First-principles data

With PW91, we obtain for MoCu [R-3m] a density of states within about 0.2 eV of the Fermi level of 0.749 states/eV per atom and a mean Fermi velocity of 5.731 10⁵ m/s.
Calculations on IrPt2NiSi4 [Pm] (at 4 GPa) with PBE yield a density of states within about 0.2 eV of the Fermi level of 0.254 states/eV per atom.
Calculations on AlAg [P4/mmm] with r2SCAN yield a density of states within about 0.2 eV of the Fermi level of 0.362 states/eV per atom.
Calculations on InSbTe3 [C2/m] with r2SCAN+rVV10 (remark: doubtful) yield a density of states within about 0.2 eV of the Fermi level of 0.244 states/eV per atom.
With r2SCAN, we obtain for KCd4As3 [R-3m] a density of states within about 0.2 eV of the Fermi level of 0.029 states/eV per atom.
With PBEsol, we obtain for SbAlPAs [P3m1] a density of states within about 0.2 eV of the Fermi level of 0.214 states/eV per atom and a mean Fermi velocity of 4.986 10⁵ m/s.
With MS2, we obtain for a two-dimensional crystal of nickel oxide (NiO) (remark: doubtful: the run may have ended in a false, metastable or unconverged electronic or spin state) a density of states within about 0.2 eV of the Fermi level of 0.624 states/eV per atom, a spin polarisation near the Fermi level of -45.76 % and a largest spin moment on one atom of 0.945 μB.
With revPBE, we obtain for PbSrRu2O6 [Amm2] a density of states within about 0.2 eV of the Fermi level of 0.670 states/eV per atom.